DFT results

crystal & theory & remark & formation energy (against CH4(g), H2O(g), SiH4(g) and H2(g)) [eV] \\
\hline
adsorbed SiH$_{2}$OC(CH$_{3}$)(CHC(CH$_{3}$)(O)) on Ru(0001) & RPBE//rev-vdW-DF2 & the same calculation in rev-vdW-DF2 missed its lab check & 4.77 \\